gaseous Cu(nacnac)(SMe2), name: (dimethyl sulfide)(N,N'-dimethyl-2,4-pentanediiminato)copper | ωB97X-D3(BJ) | Hirshfeld charge q(Cu) 0.28 e | Hirshfeld charge on the N,N'-dimethyl-2,4-pentanediiminato ligand -0.41 e | summed Hirshfeld atomic charges of the dimethyl sulfide ligand 0.13 e